At the HSE06 on r2SCAN geometries level, the 36 Ga atoms in amorphous In-Ga-Zn oxide (In:Ga:Zn = 1:2:1) (defect-free, quenched sample 4) (remark: such values missed their lab check; a learned potential made the glass) shows a mean size of the quadrupole coupling C_Q of ⁷¹Ga (over all) of 16.7 MHz, a mean size of the quadrupole coupling C_Q of ⁷¹Ga (over the 25 bonded to 4 O) of 16.8 MHz and a mean size of the quadrupole coupling C_Q of ⁷¹Ga (over the 11 bonded to 5 O) of 16.5 MHz.
According to LAK on r2SCAN geometries, the 24 Ga atoms in amorphous InGaZnO4 cooled from the melt at 270 K/ps (sample 4, generated by quenching, no defect introduced) (remark: such values missed their lab check; a learned potential made the glass) has a mean size of the quadrupole coupling C_Q of ⁷¹Ga (over all) of 15.3 MHz, a mean size of the quadrupole coupling C_Q of ⁷¹Ga (over the 12 bonded to 4 O) of 15.6 MHz and a mean size of the quadrupole coupling C_Q of ⁷¹Ga (over the 11 bonded to 5 O) of 14.2 MHz.
At the r²SCAN level, the 24 Ga atoms in amorphous In-Ga-Zn oxide (In:Ga:Zn = 3:2:1) (defect-free, quenched sample 1) (remark: such values missed their lab check; a learned potential made the glass) shows a mean size of the quadrupole coupling C_Q of ⁷¹Ga (over all) of 16.9 MHz, a mean size of the quadrupole coupling C_Q of ⁷¹Ga (over the 16 bonded to 4 O) of 18.1 MHz and a mean size of the quadrupole coupling C_Q of ⁷¹Ga (over the 8 bonded to 5 O) of 14.4 MHz.
According to HSE06 on r2SCAN geometries, the 6 Ga atoms in amorphous In-Ga-Zn-O (In:Ga:Zn = 5:1:6) (sample 4, generated by quenching, no defect introduced) (remark: such values missed their lab check; a learned potential made the glass) has a mean size of the quadrupole coupling C_Q of ⁷¹Ga (over all) of 16.5 MHz and a mean size of the quadrupole coupling C_Q of ⁷¹Ga (over the 5 bonded to 4 O) of 17.7 MHz.
At the LAK on r2SCAN geometries level, the 24 Ga atoms in amorphous oxide of Ga and Zn in the atomic ratio 1:2 (sample 2, generated by quenching, no defect introduced) (remark: such values missed their lab check; a learned potential made the glass) shows a mean size of the quadrupole coupling C_Q of ⁷¹Ga (over all) of 16.9 MHz and a mean size of the quadrupole coupling C_Q of ⁷¹Ga (over the 22 bonded to 4 O) of 16.7 MHz.
According to r²SCAN, the 36 Ga atoms in amorphous oxide of In and Ga in the atomic ratio 1:1 (sample 4, generated by quenching, no defect introduced) (remark: such values missed their lab check; a learned potential made the glass) has a mean size of the quadrupole coupling C_Q of ⁷¹Ga (over all) of 15.3 MHz, a mean size of the quadrupole coupling C_Q of ⁷¹Ga (over the 27 bonded to 4 O) of 15.0 MHz and a mean size of the quadrupole coupling C_Q of ⁷¹Ga (over the 8 bonded to 5 O) of 16.4 MHz.
According to HSE06 on r2SCAN geometries, the 28 Ga atoms in amorphous In-Ga-Zn oxide (In:Ga:Zn = 2:2:1) (defect-free, quenched sample 1) (remark: such values missed their lab check; a learned potential made the glass) has a mean size of the quadrupole coupling C_Q of ⁷¹Ga (over all) of 17.3 MHz, a mean size of the quadrupole coupling C_Q of ⁷¹Ga (over the 21 bonded to 4 O) of 17.1 MHz and a mean size of the quadrupole coupling C_Q of ⁷¹Ga (over the 7 bonded to 5 O) of 18.1 MHz.
According to LAK on r2SCAN geometries, the 8 Ga atoms in amorphous In-Ga-Zn-O (In:Ga:Zn = 5:1:3) (sample 4, generated by quenching, no defect introduced) (remark: such values missed their lab check; a learned potential made the glass) has a mean size of the quadrupole coupling C_Q of ⁷¹Ga (over all) of 14.8 MHz and a mean size of the quadrupole coupling C_Q of ⁷¹Ga (over the 6 bonded to 4 O) of 14.8 MHz.
At the r2SCAN with semicore states level, the 48 Ga atoms in amorphous oxide of Ga and Zn in the atomic ratio 2:1 (sample 2, generated by quenching, no defect introduced) (remark: such values missed their lab check; a learned potential made the glass) shows a mean size of the quadrupole coupling C_Q of ⁷¹Ga (over all) of 18.3 MHz, a mean size of the quadrupole coupling C_Q of ⁷¹Ga (over the 37 bonded to 4 O) of 19.4 MHz and a mean size of the quadrupole coupling C_Q of ⁷¹Ga (over the 10 bonded to 5 O) of 14.1 MHz.
At the r2SCAN with semicore states level, the 72 Ga atoms in glassy Ga2O3 (sample 3, generated by quenching, no defect introduced) (remark: such values missed their lab check; a learned potential made the glass) shows a mean size of the quadrupole coupling C_Q of ⁷¹Ga (over all) of 18.8 MHz, a mean size of the quadrupole coupling C_Q of ⁷¹Ga (over the 29 bonded to 4 O) of 19.3 MHz, a mean size of the quadrupole coupling C_Q of ⁷¹Ga (over the 40 bonded to 5 O) of 18.5 MHz and a mean size of the quadrupole coupling C_Q of ⁷¹Ga (over the 3 bonded to 6 O) of 18.2 MHz.
According to r²SCAN, the 14 Ga atoms in amorphous In-Ga-Zn-O (In:Ga:Zn = 2:1:2) (sample 1, generated by quenching, no defect introduced) (remark: such values missed their lab check; a learned potential made the glass) has a mean size of the quadrupole coupling C_Q of ⁷¹Ga (over all) of 15.6 MHz, a mean size of the quadrupole coupling C_Q of ⁷¹Ga (over the 9 bonded to 4 O) of 14.8 MHz and a mean size of the quadrupole coupling C_Q of ⁷¹Ga (over the 5 bonded to 5 O) of 16.8 MHz.
According to r2SCAN with semicore states, the 6 Ga atoms in amorphous In-Ga-Zn-O (In:Ga:Zn = 10:1:1) (sample 1, generated by quenching, no defect introduced) (remark: such values missed their lab check; a learned potential made the glass) has a mean size of the quadrupole coupling C_Q of ⁷¹Ga (over all) of 18.3 MHz and a mean size of the quadrupole coupling C_Q of ⁷¹Ga (over the 5 bonded to 4 O) of 17.3 MHz.
At the r2SCAN with semicore states level, the 12 Ga atoms in amorphous In-Ga-Zn oxide (In:Ga:Zn = 3:1:2) (defect-free, quenched sample 4) (remark: such values missed their lab check; a learned potential made the glass) shows a mean size of the quadrupole coupling C_Q of ⁷¹Ga (over all) of 17.8 MHz, a mean size of the quadrupole coupling C_Q of ⁷¹Ga (over the 9 bonded to 4 O) of 16.8 MHz and a mean size of the quadrupole coupling C_Q of ⁷¹Ga (over the 3 bonded to 5 O) of 20.6 MHz.
According to r2SCAN with semicore states, the 16 Ga atoms in amorphous In-Ga-Zn-O (In:Ga:Zn = 4:2:3) (sample 3, generated by quenching, no defect introduced) (remark: such values missed their lab check; a learned potential made the glass) has a mean size of the quadrupole coupling C_Q of ⁷¹Ga (over all) of 16.8 MHz, a mean size of the quadrupole coupling C_Q of ⁷¹Ga (over the 12 bonded to 4 O) of 16.4 MHz and a mean size of the quadrupole coupling C_Q of ⁷¹Ga (over the 4 bonded to 5 O) of 17.9 MHz.
At the r²SCAN level, the 18 Ga atoms in amorphous In-Ga-Zn oxide (In:Ga:Zn = 2:1:1) (defect-free, quenched sample 1) (remark: such values missed their lab check; a learned potential made the glass) shows a mean size of the quadrupole coupling C_Q of ⁷¹Ga (over all) of 16.5 MHz, a mean size of the quadrupole coupling C_Q of ⁷¹Ga (over the 11 bonded to 4 O) of 16.8 MHz and a mean size of the quadrupole coupling C_Q of ⁷¹Ga (over the 6 bonded to 5 O) of 17.4 MHz.